Calculated properties

With PBEsol, we obtain for Li<sub>6</sub>NCl<sub>3</sub> (P-3m1) a mean electron effective mass of 0.46 m_e. With r²SCAN+rVV10, we obtain for Te substituting for Cu in AgCu2PS4 (Pmn21) (1 in 8) a net spin moment of the cell of 1 μB and a largest spin moment on one atom of 0.227 μB.